{"formula": "cyclo[CH(SiI)CHCHCHCH] on Si-terminated tetragonal MoSi₂(112)", "xc": "rev-vdW-DF2", "minimum bond length from adsorbed-species iodine to surface silicon [Å]": 2.94, "shortest bond from adsorbate Si to surface Si [Å]": 2.30, "minimum bond length from adsorbed-species silicon to surface molybdenum [Å]": 2.46, "minimum bond length from adsorbed-species carbon to surface silicon [Å]": 1.99, "adsorbate I–Si bond length [Å]": 2.61, "adsorbate Si–C bond length [Å]": 1.92}
{"formula": "atomic I adsorbed on Si-terminated PtSi(011) (axes b < a < c) precovered with 6.3 Cl per nm²", "case": "1.58 nm² surface supercell", "xc": "rev-vdW-DF2", "remark": "the surface itself rearranges", "minimum bond length from adsorbed-species iodine to surface silicon [Å]": 2.65, "minimum bond length from adsorbed-species iodine to surface platinum [Å]": 2.84}